Simulation summary

At the rev-vdW-DF2 level, the dissociation of adsorbed NH2 into adsorbed NH and H on Mo/Si-terminated tetragonal MoSi2(110) (remark: not checked against measurements) shows a reaction energy at infinite separation of the adsorbed species of -0.24 eV. According to harmonic transition-state theory on rev-vdW-DF2, the surface reaction Ta(CH3CH(CH2)CH3)I4(ads) + H(ads) → TaI4(ads) + CH3CH(CH3)CH3(ads) on aluminum-terminated Al3Ta(110) (remark: this method missed its lab check on barriers) has a lg(k_f/s⁻¹) at 200 °C, site-normalised, unit coverages of 7.3, a lg(k_f/s⁻¹) at 300 °C, site-normalised, unit coverages of 8.3, a lg(k_f/s⁻¹) at 400 °C, site-normalised, unit coverages of 9.0 and a 300 °C reverse rate constant per site at unit coverages, log10(k/s⁻¹) of -7.0. According to HSE06-D3(BJ)//r2SCAN+rVV10, the reaction SiHCl(g) → SiHCl* (addition to dangling bonds; the Si atom bridges the two sites) at the two atoms of one dimer (bare Ge and bare Ge) on otherwise H-terminated Si(001)-(2×1) (lateral cell area of 2.36 nm²) (remark: not checked against measurements; other bonds change too) has a reaction energy relative to the separated reactants of -2.23 eV. At the LDA level, (Mg, Hf)-codoped AlN in the rocksalt structure (25% and 25% of cation sites, respectively) (zero stress, one Al24Mg12Hf12N48 special quasirandom structure (SQS)) (remark: not checked against measurements) shows a cell parameter a of 4.238 Å.